First-principles data

Compound; System; Theory; Remark; Binding energy Eb of the gallium 2p3/2 level with respect to the vacuum level of the surface without adsorbates (calibrated to one measured line) [eV]
hydroxylated β-Ga₂O₃(010) surface with 5.8 terminal and 5.8 bridging OH groups per nm²; "surface Ga atom (bonded to 4 O, and to O of the adsorbate; 1.9 Å below the adsorbate-free surface's top heavy atom) beside the adsorbed product of the step OH* + MeOH → OMe* + H2O, coverage = 0.73/nm2"; PBEsol ΔSCF on r2SCAN+rVV10 geometries; "its lab check passed, but had no case like this; its calibration, in a metal, may not carry over; the product may have lower forms"; 1122.31
bare GaN(10-10); "surface Ga atom (bonded to 3 N, and to 2 F of the adsorbate; level with the adsorbate-free surface's top heavy atom) beside intact adsorbed MoF6, coverage 1.01 per nm²"; PBEsol ΔSCF on r2SCAN+rVV10 geometries; "its lab check passed, but had no case like this; its calibration, in a metal, may not carry over"; 1122.59
non-crystalline InGaZnO₄ carrying 6.9 OH per nm² of surface; "surface Ga atom (bonded to 4 O, and to F of the adsorbate; 1.1 Å below the adsorbate-free surface's top heavy atom) beside the adsorbed product of the step O-H* + O-MoF5* → (O)2MoF4* + HF (earlier: MoF6 binds at O-H and loses F as HF), coverage = 0.86/nm2"; PBEsol ΔSCF on r2SCAN+rVV10 geometries; "its lab check passed, but had no case like this; one small patch, and a learned potential made the glass; the surface is metastable, as it has a lower form; its calibration, in a metal, may not carry over; the product may have lower forms"; 1122.29